DFT results

According to RPBE, hydrogen impurity at the Σ5 (210)[001] symmetric tilt boundary in fcc copper (1.17 solute atoms per nm²) (remark: the same calculation in r2SCAN missed its lab check) has a min. E_seg, E(most stable segregation site) − E(most stable site in bulk Cu) of -0.21 eV.